Calculated properties

When the reaction N-[C3H7Cl2Si]* + Ru(EtCp)2 → N-Ru(EtCp)* + [C3H7Cl2Si]EtCp (Ru(EtCp)2 = bis(ethylcyclopentadienyl)ruthenium) at a full inhibitor layer of trichloro(propyl)silane (bound by Si(nPr)Cl3 + H* → SiC3H7Cl2* + HCl; 2.6 per nm²) on amorphous Si3N4, surface groups: 4.3 NH2/nm² + 4.3 NH/nm² (in-plane cell area 1.16 nm², pressure of the gas 10 Pa) is calculated with transition-state theory on rev-vdW-DF2//r2SCAN+rVV10 (remark: not checked against measurements; from a constrained structure, not a true saddle; its edge-sharing tetrahedra may be unusually reactive; one patch of a glass that a learned potential made; the slab has a lower form; with estimated vibrations), the log10 of the rate constant from the adsorbed state in s⁻¹ at 250 °C is -45.7.

We ran transition-state theory on optB88-vdW//r2SCAN+rVV10 on the reaction MoCl5 → MoCl4* + Cl* at a full inhibitor layer of ethanol (bound by EtOH → C2H5O* + ½ H2; 4.7 per nm²) on clean Cu(111) surface (in-plane cell area 1.48 nm², pressure of the gas 10 Pa) (remark: not checked against measurements; an unconfirmed saddle; the inhibitors move aside, over an unknown barrier; with estimated vibrations) and found that its log10 of the rate constant from the adsorbed state in s⁻¹ at 400 °C is 9.6.

We ran transition-state theory on optB88-vdW//r2SCAN+rVV10 on the reaction HfCp(NMe2)3 → Hf(C5H5)(NMe2)2* + NMe2* (HfCp(NMe2)3 = (cyclopentadienyl)tris(dimethylamido)hafnium) at a full inhibitor layer of butylphosphonic acid (bound by BuPO3H2 → PC4H10O3* + ½ H2; 5.4 per nm²) on bare W(110) (1.48 nm² cell, gas at 10 Pa) (remark: not checked against measurements; a surface atom is drawn up, over an unknown barrier; from a constrained structure, not a true saddle; with estimated vibrations) and found that its log10 of the rate constant from the adsorbed state in s⁻¹ at 250 °C is -84.4.

When the reaction O-H* + HfCpCl3 → O-HfCl3* + CpH (HfCpCl3 = trichloro(cyclopentadienyl)hafnium) at a full inhibitor layer of acetic acid (bound by AcOH + OH* → C2H3O2* + H2O; 3.4 per nm²), less one molecule per cell, on a-SiO2 (4.1 OH/nm²) (in-plane cell area 1.45 nm², pressure of the gas 10 Pa) is calculated with transition-state theory on HSE06-D3(BJ)//r2SCAN+rVV10 (remark: not checked against measurements; one patch of a glass that a learned potential made; the slab has a lower form; with estimated vibrations), the log10 of the rate constant from the adsorbed state in s⁻¹ at 250 °C is -2.5.

We ran transition-state theory on optB88-vdW//r2SCAN+rVV10 on the reaction EtSH → SEt* + H* (by S-H scission, with the H going to the surface's N; EtSH = ethanethiol) on clean TiN(100) (in-plane cell area 1.16 nm², pressure of the gas 10 Pa) (remark: r2SCAN+rVV10 missed its lab check on sticking probabilities; with estimated vibrations) and found that its log10 of the rate constant from the adsorbed state in s⁻¹ at 250 °C is 10.8.

We ran transition-state theory on optB88-vdW//r2SCAN+rVV10 on the reaction MoOCl3* + H2 → MoHCl3(OH)* on amorphous Al2O3 with 7.2 OH per nm², carrying the product of O-H* + MoOCl4 → O-MoOCl3* + HCl (1.11 nm² cell, gas at 10 Pa) (remark: not checked against measurements; one patch of a glass that a learned potential made; the slab has a lower form; with estimated vibrations) and found that its log10 of the rate constant from the adsorbed state in s⁻¹ at 250 °C is -7.4.

When the reaction TiCl4 → TiCl3* + Cl* at a full inhibitor layer of acetylacetone (enol) (bound by Hacac → C5H7O2* + ½ H2; 2.5 per nm²) on clean Ru(0001) surface (in-plane cell area 1.57 nm², pressure of the gas 10 Pa) is calculated with transition-state theory on rev-vdW-DF2//r2SCAN+rVV10 (remark: not checked against measurements; from a constrained structure, not a true saddle; other bonds change too; the inhibitors move aside, over an unknown barrier; the top may be a constrained point on the way into the layer; with estimated vibrations), the log10 of the rate constant from the adsorbed state in s⁻¹ at 250 °C is 8.8.

When the reaction HfCl4 → HfCl3* + Cl* at a full inhibitor layer of iodoethane (bound by EtI → C2H5* + I*; 1.7 per nm²), less one molecule per cell, on a-HfO2 (6.7 OH/nm²) (in-plane cell area 1.19 nm², pressure of the gas 10 Pa) is calculated with transition-state theory on HSE06-D3(BJ)//r2SCAN+rVV10 (remark: not checked against measurements; one patch of a glass that a learned potential made; with estimated vibrations), the log10 of the rate constant from the adsorbed state in s⁻¹ at 250 °C is -1.1.